TlMnTiS3 (space group Cmcm) by r²SCAN => occupied Ti 3d band center relative to the Fermi level -2.86 eV, S 3p orbital occupancy per atom 4.8, occupied S 3p band center relative to the Fermi level -3.80 eV
Y4FeGa6Ge6 (space group #229) by r²SCAN => net magnetic moment μ 0.00 μB/atom